Computed values

Task: estimate the PBEsol result for a CaNi2Ga2(100) slab [I4/mmm, No. 139] (d_slab = 4.1 Å).
Answer: surface energy σ 1.26 J m⁻²

Q: What does HSE06 give for a Sc3PtZn3Si2(10-10) slab [P-62m, No. 189] (d_slab = 5.6 Å) (remark: doubtful: it includes the strain energy of another functional's geometry)?
A: The surface energy σ is 1.66 J m⁻².

Q: What does MACE-MPA-0 (machine-learned potential) give for a Ca6Pd2Ge(10-10) slab [P-62m, No. 189] (d_slab = 20.1 Å)?
A: The surface energy σ is 0.44 J m⁻².

Task: estimate the mBEEF result for a PbSnSe2(11-20) slab [R-3m, No. 166] (d_slab = 10.6 Å) (remark: doubtful: it includes the strain energy of another functional's geometry).
Answer: surface energy σ 0.36 J m⁻²

Q: What does rMS-RPBEl give for a TaPtAl(110) slab [F-43m, No. 216] (d_slab = 14.9 Å) (remark: doubtful: it includes the strain energy of another functional's geometry)?
A: The surface energy σ is 2.50 J m⁻².

Task: estimate the HSE06 result for the (110) surface of FePd2Zn [P4/mmm] (7.8 Å film) (remark: doubtful: it includes the strain energy of another functional's geometry).
Answer: surface energy σ 1.37 J m⁻²

Task: estimate the HISS result for the (110) surface of Y3Ru2Au [P4/mmm] (9.6 Å film) (remark: doubtful: it includes the strain energy of another functional's geometry).
Answer: surface energy σ 1.60 J m⁻²

Q: What does SevenNet-0 (machine-learned potential) give for a Ba2Pt4InSn(10-10) slab [P-3m1, No. 164] (d_slab = 8.0 Å)?
A: The surface energy σ is 0.92 J m⁻².

Q: What does PBEsol give for a Hf2AlSi2(100) slab [Immm, No. 71] (d_slab = 9.6 Å)?
A: The surface energy σ is 1.95 J m⁻².

Q: What does r2SCAN+SOC give for the (10-10) surface of Sc6PtSe2 [P-62m] (19.4 Å film) (remark: doubtful: it includes the strain energy of another functional's geometry)?
A: The surface energy σ is 0.71 J m⁻².

Task: estimate the r2SCAN result for a Sn5Se4(010) slab [P21/c, No. 14] (d_slab = 11.4 Å) (remark: doubtful: it includes the strain energy of another functional's geometry).
Answer: surface energy σ 0.33 J m⁻²

Task: estimate the PET-OMat-S (machine-learned potential) result for an Y3Ir(010) slab [Pnma, No. 62] (d_slab = 4.6 Å).
Answer: surface energy σ 0.85 J m⁻²

Task: estimate the r2SCAN result for the (110) surface of Cs2SeCl6 [Fm-3m] (14.5 Å film).
Answer: surface energy σ 0.12 J m⁻²

Task: estimate the r2SCAN result for a HfZr4C4N(110) slab [I4/mmm, No. 139] (d_slab = 9.3 Å).
Answer: surface energy σ 1.66 J m⁻²

Task: estimate the PET-OMAD-S (machine-learned potential) result for the (001) surface of La2Au [Pnma] (9.4 Å film).
Answer: surface energy σ 0.77 J m⁻²

Q: What does PET-OMat-S (machine-learned potential) give for a Sc2GaTe(110) slab [Cmcm, No. 63] (d_slab = 8.0 Å)?
A: The surface energy σ is 1.13 J m⁻².

Task: estimate the LDA result for a CaLaNi4Ge2(11-20) slab [P-6m2, No. 187] (d_slab = 10.2 Å) (remark: doubtful: it includes the strain energy of another functional's geometry).
Answer: surface energy σ 1.61 J m⁻²

Q: What does WC give for a CoAgCu4(110) slab [P4mm, No. 99] (d_slab = 7.3 Å) (remark: doubtful: it includes the strain energy of another functional's geometry)?
A: The surface energy σ is 1.90 J m⁻².

Task: estimate the TM result for an YbPb3(111) slab [Pm-3m, No. 221] (d_slab = 8.3 Å) (remark: doubtful: it includes the strain energy of another functional's geometry).
Answer: surface energy σ 0.68 J m⁻²

Q: What does optB88-vdW give for a Co2Sn3(0001) slab [P63/mmc, No. 194] (d_slab = 12.6 Å) (remark: doubtful: it includes the strain energy of another functional's geometry)?
A: The surface energy σ is 0.80 J m⁻².

Task: estimate the PBEsol result for an Au2Cu3InSn6(11-20) slab [R-3, No. 148] (d_slab = 7.5 Å).
Answer: surface energy σ 0.72 J m⁻²

Task: estimate the SCAN+rVV10 result for a Sc2SbS(001) slab [Pnma, No. 62] (d_slab = 19.6 Å) (remark: doubtful: it includes the strain energy of another functional's geometry).
Answer: surface energy σ 1.61 J m⁻²

Q: What does r2SCAN-L give for a MgPtNiAl(110) slab [F-43m, No. 216] (d_slab = 17.0 Å) (remark: doubtful: it includes the strain energy of another functional's geometry)?
A: The surface energy σ is 1.23 J m⁻².

Task: estimate the SevenNet-0 (machine-learned potential) result for a CaCu2Al2(100) slab [I4/mmm, No. 139] (d_slab = 4.1 Å).
Answer: surface energy σ 0.94 J m⁻²

Task: estimate the HSEsol result for the (110) surface of Ta8Rh [I4/mmm] (13.6 Å film) (remark: doubtful: it includes the strain energy of another functional's geometry).
Answer: surface energy σ 3.08 J m⁻²

Q: What does r2SCAN give for a GeSiC(110) slab [I41md, No. 109] (d_slab = 14.2 Å)?
A: The surface energy σ is 1.43 J m⁻².

Q: What does PBEsol give for a MgAu5Cu4(101) slab [P4/mmm, No. 123] (d_slab = 12.4 Å)?
A: The surface energy σ is 1.48 J m⁻².

Q: What does HSE06 give for a ThCr2Si2-type SrCo2Si2(100) slab (d_slab = 3.9 Å) (remark: doubtful: it includes the strain energy of another functional's geometry)?
A: The surface energy σ is 1.78 J m⁻².

Task: estimate the PET-OMAD-S (machine-learned potential) result for a MgNiO3(0001) slab [R-3, No. 148] (d_slab = 13.5 Å).
Answer: surface energy σ 0.89 J m⁻²

Q: What does r2SCAN give for a MnRh2Ga(110) slab [Fm-3m, No. 225] (d_slab = 10.6 Å)?
A: The surface energy σ is 1.96 J m⁻².

Q: What does PBEsol give for a Hf2Zn3(001) slab [Cmcm, No. 63] (d_slab = 6.3 Å)?
A: The surface energy σ is 1.85 J m⁻².

Q: What does PBEsol give for a HfRu2Ge(110) slab [Fm-3m, No. 225] (d_slab = 6.6 Å)?
A: The surface energy σ is 2.31 J m⁻².